BiBe2F7 (C2/m) by r2SCAN -> net magnetic moment μ 0.00 Bohr magnetons per atom
RuNF2 (C222_1) by r2SCAN -> net magnetic moment μ 0.00 Bohr magnetons per atom
Fe2NiIrAl (I4mm) by r2SCAN -> net magnetic moment μ 1.40 Bohr magnetons per atom
NaCrTcO4 (Pm) by r2SCAN+U -> net magnetic moment μ 0.00 Bohr magnetons per atom
LaScSbF (I4/mmm) by r2SCAN+rVV10 (remark: the magnetic order is undecided) -> net magnetic moment μ 0.15 Bohr magnetons per atom
HfIrAl (Pnma) by r2SCAN -> net magnetic moment μ 0.00 Bohr magnetons per atom
Sc2RuGe2 (C2/m) by r2SCAN -> net magnetic moment μ 0.00 Bohr magnetons per atom
CrVO4-type titanium(III) orthophosphate by r2SCAN+U -> net magnetic moment μ 0.00 Bohr magnetons per atom
HfZrB4 (P6/mmm) by r2SCAN -> net magnetic moment μ 0.00 Bohr magnetons per atom
Tl2Ag2TiS4 (I-42m) by r2SCAN+rVV10 -> net magnetic moment μ 0.00 Bohr magnetons per atom
TlCo2RuO6 (P312) by r2SCAN -> net magnetic moment μ 0.00 Bohr magnetons per atom
Sc5Sn3 (Pbam) by r2SCAN (remark: the magnetic order is undecided) -> net magnetic moment μ 0.29 Bohr magnetons per atom